Simulation summary

With r2SCAN, we obtain for Ta13Ir12Cu2 in #139 a magnetic moment of 0.0 μB/atom.
With r²SCAN+rVV10, we obtain for ZrS2 in #227 a magnetic moment of 0.0 μB/atom.
With r2SCAN, we obtain for Sr3RhO5 in #71 a magnetic moment of 0.0 μB/atom.
Calculations on Fe3Si4B in I4/mcm with r2SCAN (remark: the magnetic order is undecided) yield a magnetic moment of 0.1 μB/atom.
Calculations on BaGe2O4 in #19 with r2SCAN yield a magnetic moment of 0.0 μB/atom.
Calculations on LaAlSiS5 in #9 with r²SCAN+rVV10 yield a magnetic moment of 0.0 μB/atom.
Calculations on Nb6Mn6Ge4BSb in P-62m with r2SCAN yield a magnetic moment of 0.0 μB/atom.
Calculations on MnHfTi4N5 in P4/nmm with r2SCAN yield a magnetic moment of 0.0 μB/atom.